DFT results

Within rev-vdW-DF2 with HSE06 band edges, Pd on In's site in InAl3As4 (P-43m) (an ordered alloy, with the pure elements as reservoirs) (remark: not checked against measurements) is found to have a ΔH_f (E_F = E_VBM + E_g/2) of 1.66 eV and a lowest-formation-energy charge state at midgap of -1 e.
Within HSE06, Pd_i in AlSb (chemical potentials referenced to the elemental phases) (remark: a lower state may be missing; a hybrid suits this metal reservoir poorly; not checked against measurements) is found to have a ΔH_f (E_F = E_VBM + E_g/2) of -0.20 eV, a lowest-formation-energy charge state at midgap of 0.00 e and an E_f(q = 0, E_F = E_VBM) of -0.20 eV.
Vanadium (V, which isn't a vacancy) on Sc's site in cubic Sc2O3 (Ia-3) (on the 24d site with 6 O neighbours at a mean 2.12 Å, with the pure elements as reservoirs) was studied in r2SCAN with HSE06 band edges (remark: not checked against measurements), where its ΔH_f (E_F = E_VBM + E_g/2) equals 3.24 eV and its lowest-formation-energy charge state at midgap equals 0.00 e.
Er_Sb in stibnite Sb2S3 (No. 62) (substitutional on Wyckoff site 4c, surrounded by 5 sulfur atoms at a mean 2.70 Å, atoms taken from and returned to the pure elements) was studied in HSE06 (remark: a lower state may be missing; the guest's 4f shell is frozen; not checked against measurements), where its ΔH_f (E_F = E_VBM + E_g/2) equals -4.80 eV, its lowest-formation-energy charge state at midgap equals 0.00 e, its E_f(q = +2, E_F = E_VBM) equals -5.67 eV, its E_f(q = 0, E_F = E_VBM) equals -4.80 eV and its E_f(q = -2, E_F = E_VBM) equals -1.85 eV.
Within rev-vdW-DF2 with HSE06 band edges, Ba_Ge in ordered GeSe0.75S0.25 (No. 2) (ordered alloy, Wyckoff site 2i with 1 S and 2 Se neighbors at an average distance of 2.53 Å, chemical potentials of the pure elements) (remark: not checked against measurements) is found to have a ΔH_f (E_F = E_VBM + E_g/2) of -3.30 eV and a lowest-formation-energy charge state at midgap of 0.00 e.
Ta_Zn in ordered Mg0.5Zn0.5O (No. 26) (atomically ordered alloy, each species in equilibrium with its pure elemental phase) was studied in HSE06 (remark: a lower state may be missing; a hybrid suits this metal reservoir poorly; not checked against measurements), where its ΔH_f (E_F = E_VBM + E_g/2) equals -3.09 eV, its lowest-formation-energy charge state at midgap equals 3 e, its E_f(q = +3, E_F = E_VBM) equals -8.89 eV and its E_f(q = +2, E_F = E_VBM) equals -5.78 eV.
Within r2SCAN with HSE06 band edges, Zn on Ga's site in GaAl3P4 (P-43m) (an ordered alloy, with the pure elements as reservoirs) (remark: not checked against measurements) is found to have a ΔH_f (E_F = E_VBM + E_g/2) of 0.65 eV and a lowest-formation-energy charge state at midgap of -1 e.
Within r2SCAN with HSE06 band edges, Co_B in Al7BN8 (No. 8) (atomically ordered alloy, growth limit most favourable to defect formation, cobalt and boron chemical potentials of 0 and -1.72 eV, respectively, measured from the elements) (remark: the host itself is unstable; the chemical potentials are unsure; not checked against measurements) is found to have a ΔH_f (E_F = E_VBM + E_g/2) of -0.50 eV.
Within rev-vdW-DF2 with HSE06 band edges, Pb_Cd in CdTe (chemical potentials referenced to the elemental phases) (remark: not checked against measurements) is found to have a ΔH_f (E_F = E_VBM + E_g/2) of 0.96 eV and a lowest-formation-energy charge state at midgap of 0.00 e.
Within rev-vdW-DF2 with HSE06 band edges, Ir_Sb in rhombohedral Sb2Te3 (No. 166) (chemical potentials referenced to the elemental phases) (remark: an unsure finite-size correction; not checked against measurements) is found to have a ΔH_f (E_F = E_VBM + E_g/2) of 0.44 eV and a lowest-formation-energy charge state at midgap of 0.00 e.
Within r2SCAN with HSE06 band edges, In on Bi's site in Aurivillius-phase SrBi2Ta2O9 (Cmc21) (with the pure elements as reservoirs) (remark: not checked against measurements) is found to have a ΔH_f (E_F = E_VBM + E_g/2) of -0.18 eV and a lowest-formation-energy charge state at midgap of 0.00 e.
Within HSE06, Pd_i in ordered In0.25Al0.75P (No. 215) (atomically ordered alloy, each species in equilibrium with its pure elemental phase) (remark: a lower state may be missing; a hybrid suits this metal reservoir poorly; not checked against measurements) is found to have a ΔH_f (E_F = E_VBM + E_g/2) of 0.30 eV, a lowest-formation-energy charge state at midgap of 0.00 e, an E_f(q = +1, E_F = E_VBM) of 0.15 eV and an E_f(q = 0, E_F = E_VBM) of 0.30 eV.
Within HSE06, Ga on La's site in hexagonal La2O3 (P-3m1) (with the pure elements as reservoirs) (remark: a hybrid suits this metal reservoir poorly; not checked against measurements) is found to have a ΔH_f (E_F = E_VBM + E_g/2) of 4.59 eV, a lowest-formation-energy charge state at midgap of 0.00 e, an E_f(q = +3, E_F = E_VBM) of 1.93 eV, an E_f(q = +2, E_F = E_VBM) of 2.41 eV, an E_f(q = 0, E_F = E_VBM) of 4.59 eV and an E_f(q = -2, E_F = E_VBM) of 12.68 eV.
Er on Zn's site in MgZnSe2 (P-4m2) (an ordered alloy, with the pure elements as reservoirs) was studied in r2SCAN+rVV10 with HSE06 band edges (remark: the guest's 4f shell is frozen; not checked against measurements), where its ΔH_f (E_F = E_VBM + E_g/2) equals -2.15 eV and its lowest-formation-energy charge state at midgap equals 1 e.
Within r2SCAN+rVV10 with HSE06 band edges, Sc_Mg in ordered Mg0.75Cd0.25Te (No. 215) (atomically ordered alloy, each species in equilibrium with its pure elemental phase) (remark: not checked against measurements) is found to have a ΔH_f (E_F = E_VBM + E_g/2) of -0.32 eV and a lowest-formation-energy charge state at midgap of 1 e.
Within HSE06, Sb_Zn in ZnInGaO4 (No. 160) (chemical potentials referenced to the elemental phases) (remark: not checked against measurements) is found to have a ΔH_f (E_F = E_VBM + E_g/2) of -0.14 eV and an E_f(q = +1, E_F = E_VBM) of 0.00 eV.
Pt_i in orthorhombic PbZrO3 (chemical potentials referenced to the elemental phases) was studied in r2SCAN with HSE06 band edges (remark: a lower state may be missing; not checked against measurements), where its ΔH_f (E_F = E_VBM + E_g/2) equals 2.51 eV and its lowest-formation-energy charge state at midgap equals 0.00 e.
N_Sb in ordered Ga0.5Al0.5Sb (No. 115) (atomically ordered alloy, each species in equilibrium with its pure elemental phase) was studied in r2SCAN+rVV10 with HSE06 band edges (remark: not checked against measurements), where its ΔH_f (E_F = E_VBM + E_g/2) equals 0.83 eV and its lowest-formation-energy charge state at midgap equals 0.00 e.